We ran PW91 on PdPt3SiGe3 (#107) (remark: doubtful: it includes the strain energy of another functional's geometry) and found that its enthalpy of mixing ΔH_mix from the I4mm end members Pd4SiGe3 and Pt4SiGe3 is -2.772 meV/atom.

We ran rSCAN on ordered PdPtSi0.5Ge1.5 (#107) (remark: doubtful: it includes the strain energy of another functional's geometry) and found that its enthalpy of mixing ΔH_mix from the I4mm end members Pd4SiGe3 and Pt4SiGe3 is 4.038 meV/atom.